Task: estimate the HSE result for Y2RhPd (I4/mmm).
Answer: volume 20.7 Å³ per atom

Q: What does GGA-PBEsol give for a (1 1 0) slab of B2 VRu (Pm-3m, no. 221) (10.5-Å-thick slab)?
A: The density of states within about 0.2 eV of the Fermi level is 1.206 states/eV per atom.